Computed values

When a surface Ru atom (bonded to 6 Al and 4 Ru, and to C and Si of the adsorbate; 0.2 Å above the adsorbate-free surface's top heavy atom) beside reacted SiHMe3 (split into C2H6Si (on Ru), H (on Ru) and CH3 (on Ru)) on clean (110) surface of RuAl (coverage 1.00 per nm²) is calculated with RPBE ΔSCF on r²SCAN+rVV10 geometries (remark: its lab check passed, but had no case like this; other products may be lower), the Ru 3d5/2 binding energy shift relative to the substrate peak is 0.39 eV.